Within r²SCAN, PbCd₂SeTe₂ [Cm] is found to have a unit-cell edge length a of 16.49 Å, a b lattice parameter of 4.660 Å, a lattice parameter c of 11.18 Å, a density of 5.978 g/cm3, a ⟨dNN⟩ of 2.795 Å and a cell angle beta (conventional cell) of 97.68 deg.
Within SevenNet-0+D3(BJ) (machine-learned potential), LaY₂LuO₆ [P3m1] is found to have a minimum optical phonon frequency ω_min at the Γ point (imaginary modes negative) of 65.64 1/cm.